Computed values

GGA-PBEsol predicts that SrCu2SiS3Se in P1 (+1.6% biaxial strain in the (001) plane) has a strain energy of 4.477 meV per atom and an average in-plane stress (σ_xx + σ_yy)/2 (tensile > 0) of 1.966 GPa.
HISS gives CsCl-type CoHf (remark: not the ground state) an electronic density of states near the Fermi level (within about 0.2 eV) of 0.226 states/eV per atom, a degree of spin polarisation around E_F of 83.80 % and a highest spin moment of any atom of 1.737 Bohr magnetons.
DD-RSH-CAM predicts that SrCd2F6 in P-31m has a calculated band-gap energy of 10.24 eV.
r2SCAN+D3(BJ)-ATM gives BiAlSb2S6 in R3m a cell volume per atom of 23.3 Å^3/atom.
LDA gives monoclinic AlNbO4 in C2/m (-2% biaxial strain in the (001) plane) a strain energy of 12.25 meV per atom and an average in-plane stress (σ_xx + σ_yy)/2 (tensile > 0) of -8.716 GPa.
HSE gives Ba4MgIn in P4/mmm a cell volume per atom of 49.6 Å^3/atom.
GW (G0W0@HSE06) predicts that AlIn3Si2S2 in C2 has a calculated minimum direct band gap of 1.808 eV.
HSE12 predicts that InGa3AsP3 in R3m has a calculated band-gap energy of 1.92 eV.
r²SCAN predicts that Na2YAgI5Br in P1 has a frequency of the lowest Γ-point optical mode (negative values denote imaginary frequencies) of 22.58 cm-1.
HSE gives SiF3 in Fm-3m (remark: doubtful: it includes the strain energy of another functional's geometry) a formation energy of -2.66 eV atom⁻¹.
rVV10 gives SiBr2Cl in C2/m a frequency of the lowest Γ-point optical mode (negative values denote imaginary frequencies) of 22.32 cm-1.
N12 predicts that V2BC in Amm2 (on the lattice of Ti2BC) has an electronic density of states near the Fermi level (within about 0.2 eV) of 0.631 states/eV per atom and a Fermi-surface average of v_F of 3.299 10⁵ m/s.
MS2 predicts that ZrFe2Ga in Fm-3m has a magnetization M of 0.20 μB/atom.
GGA-PBEsol gives Li2YBiTe4 in P2/m a formation energy of -0.91 eV atom⁻¹.
r2SCAN+D3(BJ) gives ScBiSb2Se2Te4 in Pm (+1.5% biaxial strain in the (010) plane) a longest Bi–neighbour distance in the first coordination sphere of 3.269 Å and an ε_⊥ (normal to the (010) plane) of -0.569 %.
PET-OMAD-S (machine-learned potential) predicts that Ti5Rh in P4/mmm has a single-crystal elastic constant C44 of 63.50 GPa, a Poisson's ratio (Voigt–Reuss–Hill average) of 0.344, a longitudinal sound speed in the polycrystalline material of 5.356 km s⁻¹, a S-wave velocity of the polycrystalline material of 2.610 km s⁻¹ and a Debye temperature from elastic constants of 348.0 K.
GGA-PBEsol predicts that InAl2P2N in I-4m2 has a S-wave velocity of the polycrystalline material of 3.385 km s⁻¹ and a Debye temperature from elastic constants of 432.7 K.
N12 predicts that B3PAsSb in P3m1 (remark: without LO-TO splitting) has a top zone-centre optical mode of 774 cm-1.
rSCAN gives AlB3Sb2As2 in Cm (remark: doubtful: it includes the strain energy of another functional's geometry) an E_mix (ref. AlB3As4 and AlB3Sb4, both Cm) of 93.91 meV per atom.
LDA gives InAlP2 in P-4m2 (at 2 GPa) (remark: without LO-TO splitting) a top zone-centre optical mode of 441 cm-1.
GGA-PBEsol gives Rb2PdF2Br2 in Pmm2 a Debye temperature from elastic constants of 151.1 K.
GGA-PBEsol predicts that Al3BP3As in Pmm2 (+1.5% biaxial strain in the (001) plane) (remark: without LO-TO splitting) has a top zone-centre optical mode of 628 cm-1.
GGA-PBEsol predicts that In3NPAs in Cm has a cell volume per atom of 22.4 Å^3/atom.
r²SCAN predicts that hexagonal vanadium disilicide has a length of lattice vector a of 4.532 Å, a unit-cell parameter c of 6.321 Å, a density ρ of 4.746 g/cc, a ⟨d_NN⟩ of 2.472 Å, a shortest Si–X distance (X in the first shell) of 2.463 Å and a longest Si–neighbour distance in the first coordination sphere of 2.649 Å. In experiments on VSi2 (P6222), a = 4.573 Å (hexagonal) and the density is 4.7 g/cm³ (hexagonal).
revPBE0 predicts that Na2Li2SrP2 in R-3m has a calculated band-gap energy of 2.52 eV.
GGA-PBEsol gives Ru6GeSi2 in P-62m (on the lattice of Pd6GeSi2) a calculated band-gap energy of 0.00 eV.
GAM predicts that In2Ga2As3Sb in P3m1 (at 0.5 GPa) has a frequency of the lowest Γ-point optical mode (negative values denote imaginary frequencies) of 31.07 cm-1.
r²SCAN predicts that K2BaSnI6 in R3 has a total (electronic + ionic) dielectric constant of 10.1.
rVV10 predicts that La2PBr2 in C2/m has an electronic density of states near the Fermi level (within about 0.4 eV) of 0.350 states/eV per atom.
SevenNet-l3i5 (machine-learned potential) gives TiNb5 in Cmmm (at 2.5 GPa) a frequency of the lowest Γ-point optical mode (negative values denote imaginary frequencies) of 87.92 cm-1.
WC gives antifluorite potassium telluride (+4.5% uniaxial strain along [001]) a strain energy of 5.617 meV per atom and a tension-positive uniaxial stress of 0.926 GPa.
OFR2 gives Fr2LuAgI3Br3 in Fmm2 an electron effective mass m* of 0.26 mₑ.